Simulation summary

Crystal, Symmetry, Case, Functional, Remark, Result, experimental value
Al3B2As5, Imm2, "(100) surface, 7.4 Å film", DFT (r2SCAN), -, IP 5.39 eV, -
AlWO4, "C2/m, no. 12", "point defect Br_O (site 2 of 3), 1 out of 24", DFT (r2SCAN), -, maximum spin magnetic moment on a single atom 0.186 μ_B, -
ScHfP2, R-3m, -, vdW-DF2, -, "near-Fermi-level density of states (DOS, window half-width ≈ 0.2 eV) 0.374 states/eV per atom; average Fermi velocity 6.432 10⁵ m/s", -
Al16Ir2Ti3Hf, "I4mm, no. 107", -, r²SCAN+D3(BJ)-ATM, -, ΔHf -0.53 eV atom⁻¹, -
ZnCd2SeTe2, "Cmc2_1, no. 36", "(100)-oriented surface, 13.2 Å thick film", DFT (LDA), -, conduction band minimum below the vacuum level 4.24 eV, -
MoYN3, "C2/c, no. 15", "point defect W_Mo, 1 out of 8", DFT-PBEsol, doubtful: the cell isn't fully relaxed, calculated width of the largest electronic gap close to EF 2.055 eV; calculated E_gap (HOMO-LUMO) 2.055 eV, -
Ga4CoRu2Sc, "R-3m, no. 166", "(11-20)-oriented surface, 8.5 Å thick film", DFT-PBEsol, -, calculated VBM–CBM gap 0.00 eV, -
PdBaS2, -, "slab cut parallel to the (110) plane, ca. 11 Å thick, outermost barium exchanged for lead", hybrid DFT (HSE06), -, conduction band minimum below the vacuum level 3.90 eV, -
AuAsTe, "C2/m, no. 12", "(001)-oriented surface, 13.1 Å thick film", hybrid DFT (HSE06), doubtful, calculated Eg (direct) 1.191 eV, -
In8IrO8, "I4/mmm, no. 139", "neutral point defect V_O, 34-site supercell", DFT-PBEsol, -, "near-Fermi-level density of states (DOS, window half-width ≈ 0.4 eV) 0.182 states/eV per atom; total magnetization of the cell 0.000 μ_B; maximum spin magnetic moment on a single atom 0.000 μ_B", -
AuLaSrSTe2, "Cmcm, no. 63", "(010)-oriented surface, 21.6 Å thick film", PBEsol+D3(BJ), -, calculated Eg (direct) 0.776 eV, -
CrTiMn2Te6, "R3, no. 146", "point defect Sn_Mn (next to 6 Te and 1 Ti), 1 out of 8", PBEsol+DMFT, -, largest paramagnetic-state d-shell local moment at long times 3.540 μ_B; maximum instantaneous local moment of a d shell 3.692 μ_B, -
HfMoSb4, Cm, "(010) surface, 7.2 Å film", r²SCAN+SOC, doubtful: it includes the strain energy of another functional's geometry, γ_surf 1.22 J m⁻², -
RbLaSe2, R-3m, "(11-20) surface, 4.4 Å film", hybrid DFT (HSE06), -, average distance from each atom to its closest neighbor 2.984 Å; slab thickness d between the centres of the outermost atoms 2.483 Å; minimum distance between any two atoms 2.831 Å, -
Ga2Zn3Ag2, "C2/m, no. 12", -, DFT (r2SCAN), -, atomic volume 16.1 Å³/atom, -
Z phase (CrNbN), -, "point defect Pb_Nb, 1 out of 8", SOGGA, -, "near-Fermi-level density of states (DOS, window half-width ≈ 0.4 eV) 0.485 states/eV per atom", -
L12-ordered Pt3Cr, -, "(311)-oriented surface, 5.8 Å thick film", hybrid DFT (HSE06), doubtful: the result may have an error that comes from the set-up or the analysis, maximum spin magnetic moment on a single atom 3.525 μ_B, -
Rh9MoTa2, "P4/mmm, no. 123", "neutral point defect V_Mo, 48-site supercell", hybrid DFT (HSE06), -, "near-Fermi-level density of states (DOS, window half-width ≈ 0.4 eV) 0.424 states/eV per atom", -
Zr5NbC5, C2/m, "Mo substituting for Zr (site 1 of 3), 1 in 15", DFT (r2SCAN), -, "a 10.34 Å; unit-cell parameter b 4.666 Å; lattice parameter c 6.547 Å; doped-site bond distance d_avg, averaged over the 4 nearest neighbours 2.252 Å; ΔV/V (per-atom volumes) -1.591 %", -
AgPd3Hf2, "P4mm, no. 99", -, DFT (r2SCAN), -, "near-Fermi-level density of states (DOS, window half-width ≈ 0.2 eV) 0.341 states/eV per atom", -
MoSTe, P3m1, "neutral H interstitial, 36-atom cell, from the pure elements", BEEF-vdW, doubtful: it includes the strain energy of another functional's geometry, defect formation energy 1.16 eV, -
In4ScN5, -, "slab cut parallel to the (100) plane, ~7 Å slab cut parallel to {310} of the cubic parent structure, with Y occupying the outermost In sites", hybrid DFT (HSE06), -, calculated Eg (direct) 1.528 eV, -
cinnabar-type HgSe, "P3_221, no. 154", -, HSE06+D3(BJ), -, calculated width of the largest electronic gap close to EF 1.207 eV; calculated E_gap (HOMO-LUMO) 1.207 eV, HgSe (F-43m): band gap = 0.0 eV (zero-gap material)
PdPt8, "I4/mmm, no. 139", -, hybrid DFT (HSE06), doubtful: it includes the strain energy of another functional's geometry, ΔHf -0.01 eV atom⁻¹, -